Computed values

DFT (r2SCAN) predicts that diffusion of the Ti self-interstitial along the (011) twin boundary in C54 TiSi2 (with a the shortest axis and c the longest) (remark: not checked against measurements; a path might leave an antisite behind) has a barrier height for diffusive migration along [100] of 2.23 eV, a barrier height for diffusive migration along [01-1] of 1.13 eV, a minimum migration barrier over directions, relative to the bulk value of 0.05 eV and a migration barrier in the easiest direction minus the bulk's, plus the segregation energy of -1.52 eV.